Relaxed structures from a DFT study of interstitial C at the Si core of the 90° Shockley partial in SiC (F-43m)

They can include metastable forms and reference structures, such as a clean host or a free molecule. Learned potentials proposed many of the starting structures, and made any amorphous part.

The defect in the dipole's cell (C289Si288), relaxed in r2SCAN:
577
Lattice="15.0888 -15.1411 0.0158 16.9147 15.1411 -0.0209 0 0 12.3218" pbc="T T T"
C 17.403 -10.404 0.01
Si 19.156 -9.756 0.02
C 8.442 -7.887 0.01
C 19.142 -7.879 0.013
Si 20.908 -7.255 0.015
Si 10.237 -7.237 0.012
C 20.927 -5.384 0.01
C 10.259 -5.316 0.018
Si 22.7 -4.787 0.021
Si 12.078 -4.705 0.01
C 22.752 -2.902 0.019
C 27.846 -2.913 -0.001
C 12.168 -2.804 0.019
Si 8.314 -2.162 0.011
Si 14.02 -2.192 0.004
C 14.287 -0.306 0.004
C 5.9 2.249 0.001
C 27.274 2.157 -0.003
Si 7.61 2.938 0.003
C 18.16 4.731 -0.007
C 23.552 4.677 0.02
C 7.593 4.79 0.009
C 12.881 4.78 -0.001
Si 25.355 5.327 -0.003
Si 9.354 5.405 -0.003
Si 14.643 5.387 -0.005
Si 19.955 5.35 -0.003
C 19.967 7.248 -0.006
C 9.343 7.254 0.001
C 14.641 7.262 0
Si 11.109 7.862 0.017
Si 16.404 7.89 -0.008
Si 21.756 7.879 -0.002
C 11.082 9.722 0.043
C 16.362 9.776 -0.014
C 21.726 9.781 -0.014
Si 12.829 10.361 -0.002
C 7.856 -0.294 0.056
Si 23.548 2.752 0.056
Si 24.522 -2.323 0.163
C 25.057 -0.5 0.596
C 26.591 -0.492 1.306
C 13.06 -12.936 1.538
Si 14.823 -12.299 1.542
C 14.744 -10.408 1.545
Si 11.134 -9.806 1.547
Si 16.512 -9.776 1.548
C 11.131 -7.891 1.546
C 16.494 -7.888 1.545
Si 12.929 -7.254 1.544
Si 18.264 -7.257 1.55
C 12.963 -5.352 1.543
C 18.292 -5.375 1.543
C 7.529 -5.322 1.542
Si 20.067 -4.758 1.548
Si 9.337 -4.658 1.546
Si 14.769 -4.731 1.54
C 20.148 -2.874 1.536
C 3.781 -2.849 1.533
C 14.877 -2.839 1.537
C 9.322 -2.688 1.545
Si 21.923 -2.276 1.549
Si 26.965 -2.327 1.547
Si 5.545 -2.202 1.532
Si 16.695 -2.209 1.531
Si 11.246 -2.132 1.532
C 22.171 -0.386 1.482
C 5.239 -0.307 1.524
C 16.946 -0.322 1.513
C 11.522 -0.233 1.495
Si 3.452 0.321 1.523
Si 18.766 0.306 1.489
Si 30.184 0.312 1.497
Si 13.43 0.364 1.517
C 3.277 2.214 1.53
C 13.655 2.241 1.532
C 18.965 2.194 1.521
C 8.5 2.306 1.547
Si 26.273 2.725 1.544
Si 20.799 2.798 1.526
Si 5.013 2.865 1.539
Si 15.439 2.854 1.53
Si 10.257 2.965 1.535
C 15.503 4.741 1.535
C 20.848 4.701 1.535
C 26.247 4.662 1.532
C 10.231 4.807 1.538
Si 6.704 5.396 1.54
Si 12.006 5.397 1.542
Si 17.281 5.365 1.533
C 22.662 7.237 1.541
C 17.288 7.255 1.533
Si 13.754 7.882 1.542
Si 19.066 7.878 1.532
C 13.715 9.756 1.542
C 19.024 9.771 1.524
Si 15.464 10.398 1.528
Si 20.799 10.399 1.524
C 15.372 12.283 1.513
Si 17.112 12.928 1.509
C 16.907 14.821 1.496
C 20.047 -10.397 1.553
C 21.78 -7.889 1.553
Si 23.548 -7.29 1.555
Si 7.54 -7.248 1.551
C 23.542 -5.444 1.558
Si 25.291 -4.835 1.621
Si 8.457 0.482 1.598
C 24.387 2.104 1.648
Si 22.655 5.318 1.559
C 11.993 7.255 1.553
C 25.263 -2.993 1.709
Si 23.921 0.23 1.861
C 14.265 -0.303 3.048
C 19.547 -0.341 3.049
C 29.281 -0.336 2.995
Si 16.092 0.324 3.05
Si 21.341 0.264 3.012
Si 27.404 0.265 2.952
Si 14.466 12.917 3.045
C 15.726 -12.931 3.081
Si 17.478 -12.297 3.087
C 12.054 -10.422 3.084
C 17.404 -10.412 3.087
Si 13.837 -9.782 3.083
Si 19.16 -9.775 3.091
C 8.44 -7.895 3.09
C 13.823 -7.886 3.083
C 19.137 -7.901 3.088
Si 15.608 -7.258 3.083
Si 20.899 -7.284 3.094
Si 10.233 -7.236 3.082
C 15.643 -5.367 3.08
C 20.905 -5.425 3.088
C 10.249 -5.315 3.073
Si 22.669 -4.849 3.092
Si 6.585 -4.723 3.084
Si 12.066 -4.698 3.073
Si 17.43 -4.74 3.081
C 22.676 -3.023 3.085
C 17.532 -2.852 3.073
C 27.848 -2.901 3.094
C 6.495 -2.834 3.071
C 12.142 -2.792 3.061
Si 2.859 -2.214 3.078
Si 8.284 -2.176 3.089
Si 14.003 -2.19 3.065
Si 19.324 -2.229 3.072
C 2.635 -0.32 3.071
C 7.762 -0.315 3.06
Si 0.831 0.317 3.06
Si 6.02 0.336 3.085
Si 10.91 0.539 3.114
C 5.9 2.234 3.074
C 16.286 2.211 3.068
C 21.661 2.151 3.089
C 27.248 2.163 3.056
C 11.1 2.378 3.078
Si 18.089 2.835 3.065
Si 29.037 2.819 3.052
Si 7.608 2.941 3.088
Si 12.85 2.919 3.079
C 18.158 4.726 3.071
C 23.547 4.673 3.121
C 7.592 4.789 3.072
C 12.879 4.782 3.083
Si 19.953 5.343 3.075
Si 25.354 5.322 3.08
Si 9.354 5.405 3.083
Si 14.641 5.386 3.078
C 19.963 7.24 3.072
C 9.342 7.255 3.085
C 14.639 7.26 3.08
Si 11.111 7.853 3.101
Si 16.402 7.887 3.074
Si 21.751 7.87 3.078
C 11.091 9.704 3.125
C 16.358 9.772 3.069
C 21.716 9.77 3.066
Si 12.827 10.362 3.088
Si 18.12 10.401 3.065
C 18.019 12.29 3.053
Si 23.536 2.752 3.178
Si 24.356 -2.349 3.261
C 23.845 -0.516 3.724
Si 8.844 0.539 4.253
C 22.306 -0.506 4.397
C 26.736 -0.38 4.538
C 13.043 -12.939 4.613
Si 14.814 -12.302 4.618
C 14.739 -10.411 4.623
C 20.05 -10.396 4.628
Si 11.151 -9.779 4.626
Si 16.509 -9.779 4.624
C 11.138 -7.871 4.623
C 16.491 -7.892 4.624
C 21.785 -7.896 4.636
Si 18.262 -7.263 4.624
Si 23.551 -7.288 4.645
Si 7.537 -7.247 4.633
Si 12.931 -7.242 4.62
C 18.287 -5.383 4.621
C 23.545 -5.433 4.645
C 7.529 -5.331 4.619
C 12.961 -5.342 4.612
Si 20.061 -4.774 4.624
Si 9.332 -4.662 4.604
Si 14.765 -4.726 4.615
C 20.135 -2.9 4.616
C 3.791 -2.844 4.619
C 14.868 -2.834 4.605
C 9.335 -2.741 4.583
Si 21.906 -2.333 4.606
Si 26.96 -2.272 4.624
Si 5.569 -2.203 4.633
Si 16.686 -2.206 4.608
Si 11.265 -2.13 4.604
C 5.271 -0.306 4.638
C 11.697 -0.262 4.614
C 16.919 -0.319 4.598
Si 3.465 0.321 4.62
Si 13.472 0.342 4.609
Si 18.735 0.311 4.589
Si 30.151 0.308 4.556
C 3.281 2.215 4.609
C 13.654 2.231 4.619
C 18.949 2.199 4.608
C 8.484 2.327 4.59
Si 20.777 2.812 4.613
Si 26.344 2.806 4.629
Si 5.016 2.867 4.619
Si 15.433 2.852 4.615
Si 10.23 2.968 4.627
C 15.501 4.739 4.617
C 20.84 4.71 4.62
C 26.282 4.709 4.616
C 10.233 4.81 4.626
Si 22.647 5.33 4.643
Si 6.714 5.38 4.627
Si 12.002 5.393 4.629
Si 17.28 5.363 4.614
C 22.658 7.241 4.623
C 11.994 7.251 4.639
C 17.288 7.252 4.614
Si 13.753 7.876 4.623
Si 19.067 7.877 4.614
C 13.716 9.747 4.622
C 19.027 9.771 4.607
Si 15.461 10.397 4.609
Si 20.804 10.403 4.609
C 15.366 12.285 4.593
Si 17.105 12.928 4.59
C 16.879 14.82 4.561
Si 25.301 -4.826 4.681
C 25.277 -2.975 4.734
C 24.562 2.139 4.733
Si 24.99 0.258 4.945
C 9.177 -0.225 5.854
Si 21.514 0.256 6.038
C 10.252 -5.309 6.148
Si 12.071 -4.7 6.149
C 6.565 -2.79 6.141
C 12.162 -2.804 6.136
C 17.534 -2.849 6.148
Si 14.013 -2.19 6.144
Si 19.334 -2.226 6.144
C 2.602 -0.318 6.137
C 14.295 -0.307 6.147
C 19.633 -0.343 6.088
C 29.364 -0.339 6.115
Si 0.808 0.317 6.13
Si 16.094 0.323 6.143
Si 27.57 0.264 6.073
C 21.694 2.153 6.129
Si 18.086 2.84 6.149
Si 29.049 2.831 6.146
C 16.358 9.77 6.15
C 21.735 9.786 6.149
Si 18.122 10.402 6.146
C 18.022 12.291 6.136
Si 14.47 12.908 6.134
C 15.718 -12.929 6.155
Si 17.471 -12.291 6.16
C 12.058 -10.413 6.166
C 17.404 -10.404 6.163
Si 13.84 -9.777 6.165
Si 19.16 -9.759 6.162
C 8.442 -7.887 6.172
C 13.823 -7.88 6.162
C 19.143 -7.882 6.163
Si 15.608 -7.255 6.162
Si 20.911 -7.265 6.172
Si 10.234 -7.229 6.161
C 15.641 -5.363 6.157
C 20.928 -5.39 6.168
Si 22.699 -4.789 6.182
Si 6.613 -4.681 6.156
Si 17.429 -4.738 6.158
C 22.752 -2.904 6.18
C 27.844 -2.915 6.161
Si 2.865 -2.208 6.159
Si 8.457 -2.029 6.181
Si 6.095 0.378 6.175
Si 10.858 0.416 6.159
C 16.286 2.211 6.153
C 27.273 2.158 6.158
C 5.882 2.26 6.159
C 11.04 2.294 6.168
Si 23.548 2.753 6.218
Si 7.619 2.876 6.175
Si 12.807 2.879 6.162
C 18.158 4.731 6.155
C 23.552 4.677 6.183
C 7.599 4.755 6.162
C 12.862 4.753 6.165
Si 25.354 5.329 6.16
Si 9.351 5.388 6.171
Si 14.629 5.372 6.159
Si 19.954 5.351 6.159
C 9.342 7.242 6.168
C 19.968 7.249 6.155
C 14.634 7.251 6.162
Si 11.106 7.855 6.182
Si 16.399 7.884 6.155
Si 21.759 7.885 6.16
C 11.081 9.717 6.206
Si 12.827 10.357 6.162
Si 24.522 -2.324 6.325
C 7.823 -0.245 6.586
C 25.057 -0.5 6.758
C 26.591 -0.492 7.468
C 22.17 -0.385 7.642
Si 18.77 0.307 7.646
C 13.06 -12.934 7.698
Si 14.824 -12.296 7.701
C 14.745 -10.405 7.704
C 20.037 -10.367 7.701
Si 11.133 -9.799 7.707
Si 16.514 -9.775 7.705
C 11.128 -7.879 7.704
C 16.494 -7.886 7.704
C 21.783 -7.893 7.711
Si 18.265 -7.258 7.705
Si 23.548 -7.29 7.716
Si 7.546 -7.228 7.712
Si 12.927 -7.248 7.701
C 18.291 -5.375 7.701
C 23.541 -5.444 7.719
C 7.552 -5.298 7.7
C 12.959 -5.347 7.695
Si 20.066 -4.759 7.706
Si 14.766 -4.728 7.696
Si 9.364 -4.649 7.69
C 20.146 -2.874 7.695
C 3.825 -2.825 7.7
C 14.873 -2.837 7.688
C 9.435 -2.734 7.689
Si 21.922 -2.275 7.708
Si 26.964 -2.327 7.708
Si 11.309 -2.153 7.678
Si 16.693 -2.207 7.686
Si 5.616 -2.136 7.681
C 5.198 -0.268 7.668
C 11.666 -0.279 7.679
C 16.955 -0.322 7.665
Si 3.438 0.33 7.671
Si 13.469 0.338 7.684
Si 30.181 0.313 7.66
C 3.262 2.225 7.683
C 13.645 2.223 7.697
C 18.97 2.196 7.68
Si 26.274 2.728 7.705
Si 15.428 2.849 7.692
Si 20.802 2.802 7.686
Si 4.985 2.909 7.683
Si 10.194 2.9 7.722
C 15.498 4.736 7.697
C 20.852 4.707 7.696
C 26.248 4.666 7.694
C 10.222 4.77 7.711
Si 22.659 5.327 7.721
Si 6.709 5.386 7.696
Si 11.987 5.373 7.707
Si 17.279 5.366 7.694
C 11.989 7.239 7.717
C 22.67 7.249 7.703
C 17.292 7.256 7.695
Si 13.748 7.872 7.704
Si 19.073 7.888 7.693
C 13.713 9.749 7.704
C 19.04 9.782 7.687
Si 15.462 10.395 7.69
Si 20.822 10.426 7.683
C 15.37 12.281 7.676
Si 17.11 12.928 7.672
C 16.9 14.822 7.661
Si 25.291 -4.835 7.783
C 24.388 2.105 7.81
C 8.443 2.326 7.769
C 25.262 -2.993 7.87
Si 23.92 0.231 8.021
Si 8.079 0.543 8.2
Si 27.405 0.266 9.114
C 15.724 -12.927 9.242
Si 17.475 -12.29 9.245
C 12.054 -10.418 9.245
C 17.404 -10.405 9.248
Si 13.838 -9.779 9.244
C 13.822 -7.881 9.244
C 19.136 -7.892 9.249
Si 15.608 -7.256 9.244
Si 10.237 -7.227 9.248
C 15.64 -5.364 9.24
C 20.904 -5.422 9.247
C 10.257 -5.303 9.246
Si 12.078 -4.702 9.239
Si 17.428 -4.739 9.241
Si 6.657 -4.636 9.237
C 22.674 -3.02 9.245
C 17.528 -2.85 9.234
C 12.174 -2.806 9.235
C 6.656 -2.668 9.232
Si 2.876 -2.201 9.228
Si 14.027 -2.19 9.232
Si 19.322 -2.227 9.232
C 2.634 -0.308 9.23
C 14.322 -0.307 9.212
C 19.546 -0.339 9.21
C 29.281 -0.335 9.158
Si 0.83 0.321 9.221
Si 16.118 0.323 9.212
Si 21.341 0.266 9.173
Si 10.914 0.352 9.232
Si 6.003 0.515 9.165
C 16.296 2.212 9.225
C 21.663 2.153 9.249
C 27.25 2.164 9.217
C 5.817 2.371 9.247
Si 18.095 2.84 9.223
Si 29.039 2.822 9.213
Si 12.806 2.861 9.24
C 12.856 4.741 9.245
C 18.166 4.734 9.231
Si 25.356 5.328 9.241
Si 9.348 5.408 9.24
Si 14.627 5.367 9.238
Si 19.962 5.357 9.235
C 14.633 7.248 9.241
C 9.341 7.259 9.244
C 19.98 7.263 9.233
Si 16.4 7.884 9.234
Si 21.775 7.904 9.237
C 16.361 9.771 9.229
C 21.765 9.828 9.226
Si 12.827 10.361 9.249
Si 18.127 10.406 9.223
C 18.03 12.296 9.212
Si 14.464 12.918 9.206
Si 19.158 -9.763 9.252
C 8.444 -7.885 9.251
Si 20.899 -7.28 9.251
Si 22.669 -4.845 9.251
C 27.847 -2.901 9.255
Si 8.612 -2.102 9.262
C 11.035 2.244 9.255
Si 23.538 2.756 9.338
Si 7.574 2.97 9.278
C 23.55 4.679 9.282
C 7.584 4.816 9.261
Si 11.11 7.853 9.26
C 11.091 9.704 9.286
Si 24.355 -2.347 9.421
C 9.157 -0.28 9.419
C 23.844 -0.514 9.885
C 22.305 -0.505 10.559
C 26.736 -0.379 10.699
C 5.319 -0.263 10.744
C 11.773 -0.294 10.748
Si 30.154 0.31 10.718
Si 17.108 12.93 10.746
C 16.885 14.823 10.725
C 13.045 -12.937 10.774
Si 14.816 -12.3 10.78
C 14.74 -10.409 10.785
C 20.038 -10.364 10.811
Si 11.153 -9.778 10.788
Si 16.51 -9.777 10.788
C 11.139 -7.868 10.788
C 16.491 -7.89 10.786
C 21.781 -7.875 10.801
Si 18.262 -7.261 10.789
Si 23.549 -7.278 10.802
Si 7.546 -7.235 10.79
Si 12.933 -7.242 10.786
C 18.287 -5.381 10.784
C 23.545 -5.426 10.804
C 7.549 -5.302 10.786
C 12.963 -5.342 10.785
Si 20.06 -4.772 10.784
Si 25.301 -4.822 10.84
Si 9.366 -4.665 10.806
Si 14.769 -4.726 10.782
C 20.134 -2.898 10.776
C 3.824 -2.82 10.767
C 14.873 -2.833 10.78
C 9.412 -2.74 10.846
Si 21.905 -2.331 10.767
Si 26.96 -2.27 10.784
Si 5.606 -2.151 10.75
Si 16.691 -2.205 10.776
Si 11.336 -2.15 10.796
C 16.927 -0.318 10.77
Si 3.481 0.339 10.761
Si 13.519 0.334 10.761
Si 18.739 0.312 10.755
C 3.269 2.226 10.78
C 13.667 2.226 10.773
C 18.954 2.202 10.769
C 8.469 2.334 10.811
Si 20.781 2.816 10.773
Si 26.345 2.807 10.79
Si 4.986 2.91 10.794
Si 15.443 2.853 10.767
Si 10.221 2.966 10.776
C 15.505 4.74 10.775
C 20.844 4.716 10.78
C 26.284 4.71 10.776
C 10.23 4.809 10.775
Si 22.652 5.337 10.802
Si 6.702 5.41 10.793
Si 12.001 5.392 10.784
Si 17.285 5.367 10.772
C 11.994 7.251 10.797
C 17.295 7.258 10.773
C 22.666 7.255 10.783
Si 13.754 7.876 10.782
Si 19.075 7.887 10.772
C 13.718 9.748 10.781
C 19.041 9.783 10.764
Si 15.463 10.399 10.767
Si 20.821 10.424 10.762
C 15.368 12.287 10.751
C 25.278 -2.972 10.894
C 24.563 2.14 10.893
Si 24.991 0.259 11.105
Si 8.848 0.528 11.07
Si 21.515 0.256 12.201
Si 27.571 0.264 12.233
Si 10.931 0.536 12.175
C 15.72 -12.929 12.321
Si 17.47 -12.292 12.331
C 12.059 -10.416 12.327
Si 13.841 -9.778 12.327
C 13.825 -7.882 12.326
Si 15.609 -7.256 12.326
C 15.644 -5.365 12.322
Si 6.596 -4.709 12.321
Si 17.431 -4.738 12.322
C 6.517 -2.813 12.311
C 17.537 -2.848 12.314
Si 2.868 -2.207 12.306
Si 19.336 -2.226 12.308
C 2.634 -0.315 12.295
C 19.634 -0.343 12.254
C 29.365 -0.338 12.275
Si 0.822 0.319 12.291
Si 16.095 0.326 12.313
Si 6.063 0.36 12.319
C 16.289 2.213 12.312
C 21.694 2.153 12.29
C 11.101 2.376 12.31
Si 18.089 2.841 12.308
Si 29.05 2.83 12.307
Si 12.852 2.918 12.311
Si 18.125 10.406 12.302
C 18.025 12.296 12.288
Si 14.472 12.909 12.293
